VMn5Co4 (space group P4/mmm)
functional: PET-OMat-S (machine-learned potential)
E_form: -0.1 eV per atom

FePdPt2 (space group Pmmm, orthorhombic)
functional: PET-OMat-S (machine-learned potential)
E_form: -0.2 eV per atom